At the DFT-PBEsol level, Pb incorporated on the Cu sublattice in chalcopyrite CuInTe2 (1 of 8 replaced) shows a calculated gap between filled and empty levels of 0.000 eV.

According to DFT-r2SCAN, In incorporated on the Ga sublattice (site 3 of 7) in Ga7P5Sb2 [Cm, monoclinic] (1 of 21 replaced) has a calculated gap between filled and empty levels of 0.134 eV.

According to r2SCAN+SOC, a neutral Si vacancy (next to 2 Ge and 2 Si) in SnGeSi4 [I-4m2] (30-atom cell) has a calculated gap between filled and empty levels of 0.000 eV.

According to DFT-HSE06, KCeSiS4 [P2_1, monoclinic] has a calculated gap between filled and empty levels of 3.186 eV and a largest spin moment on one atom of 0.982 μB.